Computed values

crystal, symmetry, system, theory, remark, result
InPtSi, R-3m, -, r2SCAN, -, formation energy -0.50 eV atom⁻¹
(0001) Au2Th surface, P6/mmm, -, PBE, -, work function φ 3.99 eV
LaPaIr2, Pmmn, -, r2SCAN, -, theoretical density 13.76 g/cm^3; signed distance to the hull of all other phases (positive above) 43 meV/atom; cohesive energy of the solid 7.06 eV atom⁻¹; DOS at the Fermi level 0.72 per eV per atom
RaSSe, P-1, -, r2SCAN+rVV10, -, volume 33.5 Å^3/atom
(110) La3Tl5 surface, Cmcm, -, r2SCAN, -, work function φ 3.59 eV
GaO6TaZr, P4_2nm, ion: Mn4+, "r2SCAN+U, scaled to measurement", -, Mn⁴⁺ ²E emission energy (r2SCAN+U) 1.86 eV
"Si: silicon with 3 Si and 1 H added, in charge state +1, structure e9d708", -, -, r2SCAN, -, energy difference ΔE with respect to the starting configuration -0.92 eV
Cu2Al2SeS3, Pm, -, HSE06+D3, -, computed energy gap 2.51 eV
LuRuGa3, Pm-3m, -, r2SCAN, -, theoretical density 9.59 g/cm^3; signed distance to the hull of all other phases (positive above) 5 meV/atom; cohesive energy of the solid 4.42 eV atom⁻¹; DOS at the Fermi level 0.33 per eV per atom
AlCsSi, P4/nmm, -, PBE, -, formation energy -0.07 eV atom⁻¹
RhSn, P2_13, -, r2SCAN, -, formation energy -0.46 eV atom⁻¹
(102) AlZn surface, P4/nmm, -, RPBE, -, RPBE ΔE_ads(*Cl) -1.06 eV; energy of adsorption of OH (GGA-RPBE) -0.72 eV; energy of adsorption of Cl minus that of OH using the Hammer–Hansen–Nørskov revised PBE (RPBE) functional -0.34 eV
(112) Be12W surface, I4/mmm, -, r2SCAN, -, surface energy σ 2.58 J m-2
Ir3Zn, I4/mmm, -, r2SCAN, -, formation energy -0.08 eV atom⁻¹
AcNaSe4Si, Ama2, -, r2SCAN, -, formation energy -1.44 eV atom⁻¹
CdF4Nd4S5, P4/nmm, -, r2SCANh, 4f moments left out, net magnetic moment μ 0.00 Bohr magnetons per atom
Cs3Cu5O4, C2/m, -, r2SCAN+rVV10, -, net magnetic moment μ 0.00 Bohr magnetons per atom
As2Fe2PdSe4, P2_1/c, -, HSE06, -, computed energy gap 0.00 eV
Be2CuGaTe4, I-42m, -, HSE06+D3, -, computed Eg (direct) 2.35 eV; theoretical density 5.80 g/cm^3
Ca-doped CuScO2 (10^20.4 cm⁻³) grown at 950 °C with an anion share of 0.6 and a Cu share of 1, -, -, HSE06 defect energies in mass-action equilibrium, -, log10 hole carrier concentration (cm-3) 19.49; supersaturation expressed as a chemical potential difference 0.286 eV
"GaAs, doped with 10^15.8 cm⁻³ Mg, grown at 875 °C with anion share 0.5", -, -, VASP (PBEsol), -, log10 hole carrier concentration (cm-3) 16.47; log10 of the compensating charge density in e/cm³ 13.56; supersaturation expressed as a chemical potential difference -1.12 eV
BaBeSi, P6_3/mmc, compare: mixture, RPBE, -, V0 (RPBE) 24.91 Å^3/atom; ΔEf (RPBE) -0.149 eV atom⁻¹
B6Ti2Zr, P6/mmm, -, r2SCAN, -, theoretical density 5.07 g/cm^3; signed distance to the hull of all other phases (positive above) 39 meV/atom; cohesive energy of the solid 6.86 eV atom⁻¹; DOS at the Fermi level 0.11 per eV per atom
AlGaS3, P-3m1, -, HSE06, -, computed Eg (direct) 2.88 eV
boron compound B(C(F)(F)C(F)(F)F)Cl2 at 100°C, -, -, B3LYP-D3(BJ), -, saddle-point energy on oxide 0.12 eV; surface reaction energy on oxide -0.77 eV
GaN–AlN alloy (5% AlN) doped with Mg to 10^16.3 cm⁻³ and grown at 1050 °C at anion share 1, -, -, HSE (33% exact exchange), -, acceptor ionization energy 0.483 eV
−2% strained Rh(111), -, -, our DFT code (PBE), -, min. ΔEex with the 2nd layer 0.00 eV; signed deviation of OH from the scaling relation 0.05 eV; ORR overpotential 1.25 V
AlMo2O8Rb, P-3m1, -, PBE0, -, computed energy gap 6.37 eV
NaTe2Y, R-3m, missing Na atom (v_{Na}), "the study of a defect (r2SCAN+rVV10, against HSE06's band edges)", -, mid-gap defect formation energy in the most favourable chemical-potential limit 0.13 eV
RhSi3Th, I4mm, -, r2SCAN, -, theoretical density 7.92 g/cm^3; signed distance to the hull of all other phases (positive above) -11 meV/atom; cohesive energy of the solid 5.90 eV atom⁻¹; DOS at the Fermi level 0.31 per eV per atom
AcAl3C3, Pm-3n, -, r2SCAN, -, net magnetic moment μ 0.00 Bohr magnetons per atom
In8O8Pt, Fm-3m, -, r2SCAN, -, formation energy -1.57 eV atom⁻¹